Crystal  Space group  System  Method  Remark  Result
BeGeSb2  I-42d  -  r2SCAN+rVV10  -  theoretical E_gap (HOMO-LUMO) 0.170 eV
PdCuAl2  Fm-3m  palladium-site cobalt, sublattice concentration 1/8  WC  -  D(E) averaged from about 0.4 eV below to about 0.4 eV above E_F 0.239 states/eV per atom
Ni2SnSb  Pmmn  -  SevenNet-0 (machine-learned potential)  -  lowest zone-center optical phonon frequency (negative if imaginary) 55.38 cm^-1
Hf5Nb3In4  Cm  -  r2SCAN+D3(BJ)+SOC  doubtful: it includes the strain energy of another functional's geometry  E_f -0.16 eV per atom